DFT results

## Sr2Rh4IrSb3 (P-4m2)
r2SCAN results
Ir NQCC (absolute value): 158 MHz
Ir NQR frequency ν_NQR (highest line): 78.8 MHz